Calculations on La₅Cu₄As₄O₄Cl₂ (#139) (geometry optimized at the r²SCAN level) with r²SCAN + Boltzmann transport with a constant mean free path (remark: not checked against measurements) yield a transverse orbital magnetoresistance Δρ/ρ (averaged over three axes, with field times mean free path at 100 T nm) of 4.6 %, a transverse orbital magnetoresistance Δρ/ρ (averaged over three axes, with field times mean free path at 1000 T nm) of 160 %, a longitudinal orbital magnetoresistance Δρ/ρ (averaged over three axes, with field times mean free path at 100 T nm) of 3.5 % and a longitudinal orbital magnetoresistance Δρ/ρ (averaged over three axes, with field times mean free path at 1000 T nm) of 25 %.